Simulation summary

With HSE06 on r2SCAN+rVV10 geometries, we obtain for a free-standing (001) slab of tetragonal (P42/nmc) Hf₀.₅Zr₀.₅O₂ with 2 cation layers (indices based on a 3.6 × 3.6 × 5.2 Å unit cell, alternating Hf/Zr layers, 2 substitution(s) of 2 F for one O per 26 Å² on each side) (remark: not checked against measurements) an energy of the uncleaved crystal above the bulk monoclinic phase (space group P21/c) of 124.3 meV per cation.
With r2SCAN on r2SCAN+rVV10 geometries, we obtain for a free-standing (111) slab of nonpolar orthorhombic (Pbcn) ZrO₂ with 8 cation layers (hkl relative to a 5.0 Å × 5.6 Å × 5.2 Å cell, unpassivated) (remark: not checked against measurements) an energy of the uncleaved crystal above the bulk monoclinic phase (space group P21/c) of 125.9 meV per cation.
With LDA on r2SCAN+rVV10 geometries, we obtain for a free-standing (001) slab of tetragonal (P42/nmc) HfO₂ with 6 cation layers (Miller indices referred to a 3.6 × 3.6 × 5.2 Å cell, 1 NH₃ adsorbed per 25 Å² surface cell on each side) (remark: not checked against measurements) an energy of the uncleaved crystal above the bulk monoclinic phase (space group P21/c) of 114.6 meV per cation.